Computed values

α-aluminum oxide, nitrogen atom occupying an oxygen lattice site (N$_\text{O}$), defect charge 0, electron spin 1/2, point symmetry ~C2 | r²SCAN on HSE06 geometries | net unpaired spin on all aluminum atoms combined: 0.03 electrons | net unpaired spin on all nitrogen atoms combined: 0.80 electrons | net unpaired spin on all oxygen atoms combined: 0.17 electrons